Computed values

SrAg2Sn2 (space group I4/mmm)
functional: r²SCAN
absorptive part ε2 of the interband dielectric function averaged from 800 to 2500 nm: 12

Cu2AgAu6 (space group C2/m, no. 12)
functional: r²SCAN
absorptive part ε2 of the interband dielectric function averaged from 800 to 2500 nm: 13

Sc6Co2Ge (space group Immm, no. 71)
functional: r²SCAN
absorptive part ε2 of the interband dielectric function averaged from 800 to 2500 nm: 37

LaRhPF (space group P4/nmm, no. 129)
functional: r²SCAN
absorptive part ε2 of the interband dielectric function averaged from 800 to 2500 nm: 15

PdPt12Cu3 (space group P4/mmm, no. 123)
functional: r²SCAN
absorptive part ε2 of the interband dielectric function averaged from 800 to 2500 nm: 66

LaCo2B2 (space group I4/mmm, no. 139)
functional: r²SCAN
absorptive part ε2 of the interband dielectric function averaged from 800 to 2500 nm: 22

Ti4Ge2CN (space group P-3m1, no. 164)
functional: r²SCAN
absorptive part ε2 of the interband dielectric function averaged from 800 to 2500 nm: 29

HfRhPt4 (space group C2/m)
functional: r²SCAN
absorptive part ε2 of the interband dielectric function averaged from 800 to 2500 nm: 59

Sc4SnSbO (space group Cmcm, no. 63)
functional: r²SCAN
absorptive part ε2 of the interband dielectric function averaged from 800 to 2500 nm: 21

Rh8Zn5B4 (space group Cmmm, no. 65)
functional: r²SCAN
absorptive part ε2 of the interband dielectric function averaged from 800 to 2500 nm: 27

VMoGaC (space group P63mc, no. 186)
functional: r²SCAN
absorptive part ε2 of the interband dielectric function averaged from 800 to 2500 nm: 31

Tb2RuB6 (space group Pbam, no. 55)
functional: r²SCAN
absorptive part ε2 of the interband dielectric function averaged from 800 to 2500 nm: 13

LaIr (space group P63/mmc)
functional: r²SCAN
absorptive part ε2 of the interband dielectric function averaged from 800 to 2500 nm: 28

Ti3SiN4 (space group Pm-3m, no. 221)
functional: r²SCAN
absorptive part ε2 of the interband dielectric function averaged from 800 to 2500 nm: 20

Zr4InAlC2 (space group P-6m2)
functional: r²SCAN
absorptive part ε2 of the interband dielectric function averaged from 800 to 2500 nm: 21

PtAg3 (space group P-6m2, no. 187)
functional: r²SCAN
absorptive part ε2 of the interband dielectric function averaged from 800 to 2500 nm: 23

La2Ir2Al (space group Cmce, no. 64)
functional: r²SCAN
absorptive part ε2 of the interband dielectric function averaged from 800 to 2500 nm: 30

Hf4PTe5 (space group C2/m)
functional: r²SCAN+rVV10
absorptive part ε2 of the interband dielectric function averaged from 800 to 2500 nm: 11

Sc5Ir2 (space group C2/c, no. 15)
functional: r²SCAN
absorptive part ε2 of the interband dielectric function averaged from 800 to 2500 nm: 34

CoPt3 (space group R-3m)
functional: r²SCAN
absorptive part ε2 of the interband dielectric function averaged from 800 to 2500 nm: 52

V5MnRu4 (space group P4/mmm, no. 123)
functional: r²SCAN
absorptive part ε2 of the interband dielectric function averaged from 800 to 2500 nm: 39

Sc2ZrNi3 (space group Cmmm)
functional: r²SCAN
absorptive part ε2 of the interband dielectric function averaged from 800 to 2500 nm: 20

TiBiSb (space group Ima2, no. 46)
functional: r²SCAN
absorptive part ε2 of the interband dielectric function averaged from 800 to 2500 nm: 37

FeNiRh2 (space group I-4m2, no. 119)
functional: r²SCAN
absorptive part ε2 of the interband dielectric function averaged from 800 to 2500 nm: 59